compound, space group, case, functional, remark, result
gaseous Ru(NH2)2, -, name: diamidoruthenium, PBE0-D3(BJ)//ωB97X-D3(BJ), not checked against measurements; a ground state's spin is unsure; a structure keeps a stray imaginary mode, adiabatic electron affinity 1.01 eV
amorphous SiCN:H dielectric whose H atomic fraction is 39% (represented by Si36N22C28H54), -, "one HCl molecule, at the minimum-energy site of one simulation cell, centre 2.79 Å from the closest atom of the guest-free glass, closest contact H···H = 1.54 Å", PBE0-D3(BJ) on r2SCAN+rVV10 geometries, "not checked against measurements; the glass is a bond-switching model; for the intact gas, which may also react with the glass", "solution energy (from the free gas, negative if bound) -0.47 eV"
uncovered Mo(110) substrate, -, "one impact of a neutral 5 eV Cl atom, impact along the surface normal, target point offset 0.1 Å from the highest Mo, initial lateral distances 0.10 Å to top Mo and 1.47 Å to subsurface Mo (2.1 Å deep), substrate temperature 0 K, depths referenced to the highest host atom, positive inward", r2SCAN molecular dynamics, "one trajectory, not a mean", distance from the projectile to its nearest atom (at 1.3 fs) 3.52 Å; distance from the projectile to its nearest atom (at 11.2 fs) 2.88 Å; distance from the projectile to its nearest atom (at 20.5 fs) 2.23 Å; distance from the projectile to its nearest atom (at 31.4 fs) 1.68 Å; distance from the projectile to its nearest atom (at 37.1 fs) 1.82 Å; distance from the projectile to its nearest atom (at 53.1 fs) 2.92 Å
the gas-phase ion-pair formation e⁻ + GeO(OH) → GeO⁺ + OH⁻ + e⁻, -, -, ωB97M-V//ωB97X-D3(BJ), not checked against measurements, thermochemical threshold energy at 0 K 10.61 eV
"Ir–Bi pair (neutral atoms, isolated)", -, "lowest state found, impact parameter b = 0, vs. Ecm", scalar-relativistic CCSD(T), "not checked against measurements; lacks spin-orbit coupling, which matters here", distance of closest approach (at 1 eV) 1.968 Å; distance of closest approach (at 3 eV) 1.902 Å; distance of closest approach (at 10 eV) 1.763 Å; distance of closest approach (at 30 eV) 1.573 Å; distance of closest approach (at 100 eV) 1.313 Å
"Na–Cs pair (neutral atoms, isolated)", -, for the lowest-energy unrestricted determinant found, scalar-relativistic r2SCAN, -, net number of unpaired spins (0.6 Å apart) 2; net number of unpaired spins (0.7 Å apart) 0.00; net number of unpaired spins (0.8 Å apart) 0.00; net number of unpaired spins (0.9 Å apart) 0.00; net number of unpaired spins (1 Å apart) 0.00; net number of unpaired spins (1.1 Å apart) 0.00
TaSi2, #180, Mg interstitial defect, PBEsol on r2SCAN geometries, not checked against measurements; it pushes an atom of Si off its site, solution energy (against bulk Mg) 5.34 eV
"Na–W pair (neutral atoms, isolated)", -, "lowest potential curve found, separated-atom asymptote set to zero", scalar-relativistic LDA, "not checked against measurements; lacks spin-orbit coupling, which matters here", interaction energy (0.9 Å apart) 140.7 eV; interaction energy (1 Å apart) 92.07 eV; interaction energy (1.1 Å apart) 60.60 eV; interaction energy (1.2 Å apart) 39.72 eV; interaction energy (1.3 Å apart) 26.20 eV; interaction energy (1.4 Å apart) 17.32 eV
the gas-phase dissociative ionization e⁻ + MeNO2 → CH2NO2⁺ (rearranged) + H + 2 e⁻, -, parent molecule: nitromethane, r2SCAN-D4//ωB97X-D3(BJ), -, thermochemical threshold energy at 0 K 13.43 eV
monoclinic (P21/c) ZrO2 with Ga on 3.12% of cation sites and F on 1.56% of anion sites, -, "zero external stress, random alloy modelled by one Zr31GaO63F SQS", r2SCAN+rVV10, -, density 5.813 g/cm³; effective polar phonon frequency 349 cm-1
4H-SiC, P63mc, "Ta on Si's site, on the 2a site with 4 C neighbours at a mean 1.88 Å", DD-RSH-CAM, -, "distance from the Ta atom to its nearest neighbour, C (charge +1) 2.01 Å; displacement of the Ta atom from the lattice site (charge +1) 0.05 Å; distance from the Ta atom to its nearest neighbour, C (charge 0) 2.03 Å; displacement of the Ta atom from the lattice site (charge 0) 0.17 Å; distance from the Ta atom to its nearest neighbour, C (charge -1) 2.06 Å; displacement of the Ta atom from the lattice site (charge -1) 0.29 Å"
bare MgO(100), -, "etch step PF3(g) → F (on 2 Mg) + PF2 (on 2 Mg and 1 O) (PF3 breaking its P-F bond), 1.41 nm² cell", r2SCAN+rVV10, the saddle covers only a later part of the step; the saddle may be that of another motion; so low a frequency is only rough, lower bound on the transition state's imaginary frequency 89 cm-1
bare (110) face of tungsten, -, "Mo(CO)6 adsorbed, cell footprint 1.13 nm²", transition-state theory on r2SCAN+rVV10, the adsorbed molecule has a nearly broken bond, Arrhenius activation energy of molecular desorption (250 °C) 5.56 eV; log10 of the prefactor of molecular desorption in s⁻¹ (250 °C) 19.9; log10 of the rate constant of molecular desorption in s⁻¹ (150 °C) -46.4; log10 of the rate constant of molecular desorption in s⁻¹ (250 °C) -33.7; log10 of the rate constant of molecular desorption in s⁻¹ (350 °C) -25.1; log10 of the rate constant of molecular desorption in s⁻¹ (450 °C) -18.9
*CHC → *C2 + *H on Al3Ti(110) (Al-terminated), -, -, RPBE//rev-vdW-DF2, not checked against measurements, reaction energy (each species adsorbed separately) 0.53 eV
gaseous W(C6H6)2, -, name: bis(benzene)tungsten, ωB97M-V without VV10//ωB97X-D3(BJ), -, dipole moment 0.00 D
an O vacancy in amorphous In-Ga-Zn oxide (In:Ga:Zn = 5:1:3), -, 168-atom sample no. 4, HISS, a learned potential made the glass; not checked against measurements; the highest saddle's energy is only estimated; corrected for the glass's own relaxation, long-range migration barrier from the deepest site (charge +2) 1.82 eV
W(110)/wz-GaN(0001)/W(110) heterostructure under short-circuit conditions, -, "8 cation planes thick, bcc W strained to fit the film, single domain", r2SCAN+rVV10, not checked against measurements, lower principal strain of the electrode to fit the film (positive if tensile) 0.9 %; higher principal strain of the electrode to fit the film (positive if tensile) 3.0 %
gaseous SbH2(vinyl)⁻, -, "doublet, anion of: dihydrido(vinyl)antimony", ωB97X-D3(BJ), the ion is at best metastable, shortest Sb-H distance (center to ligand) 1.843 Å; longest Sb-H distance (center to ligand) 1.853 Å; Sb-C distance (center to ligand) 2.158 Å; smallest C-Sb-H angle 83 degrees; largest C-Sb-H angle 84 degrees; H-Sb-H angle 131 degrees
Ni2CaSi2, #139, -, PBEsol, not checked against measurements, Fermi surface area summed over both spins 32.7 Å⁻²; mean Fermi velocity 5.61 ×10⁵ m/s; density of states at the Fermi level 0.564 states/(eV atom)
tetragonal Hf0.5Zr0.5O2 in P42/nmc with Ga at 3.12% and Sc at 3.12% of the cation sites and O vacancies at 1.56% of the O sites for charge neutrality, -, "zero external stress, random alloy modelled by one Hf15Zr15GaScO63 SQS", r2SCAN+rVV10, -, effective coordination number of Ga 4.0; mean bond length of Ga 1.876 Å; effective coordination number of Hf 6.6; mean bond length of Hf 2.129 Å; effective coordination number of Zr 6.6; mean bond length of Zr 2.151 Å
the reaction 5 Al(C2H5)3(g) + 2 Ni(CH2CHCH2)2(g) → Ni2Al3(s) + 2 Al(CH2CHCH2)(C2H5)2(g) + 11 C2H4(g) + 3 C2H2(g) + 15/2 H2(g), -, -, RPBE//rev-vdW-DF2, "this method missed its lab check, putting depositions too far uphill", electronic reaction energy 10.88 eV; reaction free energy with each gas at 1 bar (200 °C) -1.43 eV; reaction free energy with each gas at 1 bar (300 °C) -3.56 eV; reaction free energy with each gas at 1 bar (400 °C) -5.69 eV
(100)-oriented HfF4 surface, -, "ligand transfer F* + B(CH3)3 → CH3* + BF(CH3)2, which hands CH3 to a top Hf atom (originally bonded to 6 F), simulation cell with a 1.52 nm² cross-section parallel to the surface", transition-state theory on RPBE//r2SCAN+rVV10, r2SCAN+rVV10 missed its lab check on barriers; the products lie above the transition state, "log10 of the rate of crossing the barrier in s⁻¹ (from the gas at 1 Torr, per free site, 150 °C) -17.4; log10 of the rate of crossing the barrier in s⁻¹ (from the gas at 1 Torr, per free site, 250 °C) -14.2; log10 of the rate of crossing the barrier in s⁻¹ (from the gas at 1 Torr, per free site, 350 °C) -12.0"
TiN(001)/a-HfO2/TiN(001) stack with 5.2 extra O atoms per nm², -, Ti atom (bonded to 6 N at 1.74 to 2.55 Å; bonded to the added N; 0.3 Å outside the electrode's outer plane) at N on O's site (2.1 Å into the amorphous HfO2 from the electrode's outer plane) in a stack, PBEsol ΔSCF on r2SCAN geometries, "atoms' shifts narrowly missed their lab check; one small model of the interface; the stack has a lower, rebuilt form", core-level Ti 2p binding-energy shift (relative to the same atom without the defect) -0.77 eV; initial-state part of the Ti 2p shift (relative to the same atom without the defect) -1.01 eV; final-state (screening) part of the Ti 2p shift (relative to the same atom without the defect) 0.24 eV
the gas-phase dissociation WCp(CO)(NO) → WCp(NO) + CO, -, -, ωB97M-V//ωB97X-D3(BJ), not checked against measurements; far from the other functionals; the double hybrid and the other functionals disagree; a ground state's spin is unsure; spin-contaminated, bond dissociation energy at 0 K 2.26 eV